With r2SCAN+SOC, we obtain for AIS (AgInS₂) (P3m1, #156) (in the AgInSe₂ lattice) (remark: doubtful: a control may not isolate what it is meant to, or may not be quite as described) a mean density of states in a window of roughly ±0.2 eV centred on EF of 0.183 states/eV per atom.
Calculations on Mn₄GaAl (Cmmm, #65) (under biaxial strain of -3.6% in the (001) plane) with hybrid DFT (HSE06) yield a mean density of states in a window of roughly ±0.2 eV centred on EF of 0.601 states/eV per atom, a strain energy per atom of 48.51 meV atom⁻¹ and an average in-plane stress (tensile positive) of -20.54 GPa.